Crystal & Symmetry & System & Functional & ΔV/V [%] \\
\hline
AlB3N2P2 & R3m & at 9 GPa & DFT-PBEsol & -4.107 \\
Sr2TiSnO6 & P4/mmm & at 8 GPa & DFT (LDA) & -3.854 \\
Ba2BiTaO6 & P4/mmm & at 5 GPa & DFT-r2SCAN & -3.454 \\
Sr3HfTi2O9 & P4/mmm & at 12 GPa & DFT-PBE & -6.170 \\